First-principles data

crystal  symmetry  system  method  remark  result
the reaction SiH2I2* → SiHI2* + H* on Si-terminated tetragonal MoSi2(112) precovered with 5.6 I per nm²  -  1.24 nm² cell  optB88-vdW//rev-vdW-DF2  the same calculation in rev-vdW-DF2 missed its lab check on clean surfaces' barriers; the surface itself rearranges; the barrier may be far too high, as the path may not begin at the reactant's lowest pose; the layer rearranges into a higher form than its reference, and a lower one may exist; the search may have missed a lower arrangement of the layer  activation energy from the adsorbed reactant 1.60 eV
the gas-phase protolysis SiH(N(CH3)2)(OCH3)2 + CH3OH → Si(N(CH3)2)(OCH3)3 + H2  -  -  ωB97X-D3(BJ)  -  298 K reaction entropy at 1 bar -50.4 J/(mol K); vibrational zero-point term in Δ_rH -17.6 kJ mol⁻¹
OH-terminated α-cristobalite SiO₂(101) with 4.9 single Si-OH groups per nm²  -  band of the rock of CH3 bonded to Al (mixed with the motion of the slab's own bonds; the higher in wavenumber of 2 such; 2 modes per cell) at the reacting site after the step Hf-O-H* + AlMe3 → Hf-O-AlMe2* + CH4 (earlier: HfCl4 binds at O-H and loses Cl as HCl, then H2O replaces the grafted group's Cl with OH, releasing HCl (three times)), 1.6 nm² cell  rev-vdW-DF2  such values missed their lab check in r2SCAN+rVV10; the product may have lower forms; less sure, as it couples to atoms that were held  intensity-weighted mean harmonic frequency 704 cm⁻¹
beta-Ga2O3  C2/m  F on O's site next to Li on Ga's site, charge +1, spin 1, on the Ga site with 4 O at a mean 1.84 Å and the O site with 3 Ga at a mean 1.91 Å, about Cs symmetry, nucleus: F with 1 Li at 1.88 Å and 2 Ga at 2.04 Å, part of the defect, 3.02 Å from the atom with the most spin  PBEsol on HSE06 geometries  -  Voronoi spin population of the atom 0.002 electrons